DFT results

AM05 run on chalcopyrite copper indium disulfide, -3% biaxial strain in the (100) plane finished: lowest Γ-point phonon frequency excluding acoustic modes (imaginary reported as negative) = 64.73 1/cm
DFT (r2SCAN) run on InAl3P2Sb2 (C2) finished: lowest Γ-point phonon frequency excluding acoustic modes (imaginary reported as negative) = 75.48 1/cm
DFT (PBEsol) run on LiO (dilithium peroxide) (P-6m2), +1.5% shear strain between [0001] and [11-20] finished: lowest Γ-point phonon frequency excluding acoustic modes (imaginary reported as negative) = 223.5 1/cm
DFT (r2SCAN) run on SiC2N4 (Pn-3m) finished: lowest Γ-point phonon frequency excluding acoustic modes (imaginary reported as negative) = -65.79 1/cm